We ran r2SCAN+rVV10 on bis(ethylcyclopentadienyl)ruthenium adsorbed on a full inhibitor layer of CF3C2H4SH (bound by CF3C2H4SH → C3H4SF3* + ½ H2; 5.7 per nm²) on clean Ru(0001) (1.57 nm² cell) and found that its nearest-neighbor distance from the molecule's H to inhibitor F is 2.51 Å, its h(Ru) of the precursor above the uppermost heavy atom of the unperturbed layer is 3.2 Å and its net Bader charge of the adsorbed molecule is 0.17 e.